Formula & Symmetry & Theory & Exfoliation energy [meV Å⁻²] \\
\hline
GdBiI6 & #146 & r2SCAN+rVV10 & 11.4 \\
InPBr & #164 & r2SCAN+rVV10 & 12.0 \\